Within r2SCAN on HSE06 geometries, Cl on O's site next to Li on Ga's site in beta-Ga2O3 (C2/m) (charge 0, spin 1/2, on the Ga site with 4 O at a mean 1.84 Å and the O site with 3 Ga at a mean 1.91 Å, about C1 symmetry, nucleus: Li with 3 O at 1.78 to 1.88 Å and 1 Cl at 2.27 Å, part of the defect, 1.88 Å from the atom with the most spin) (remark: the sign means little, as η is near 1) is found to have a ⁷Li quadrupole coupling constant (QCC) of -0.32 MHz.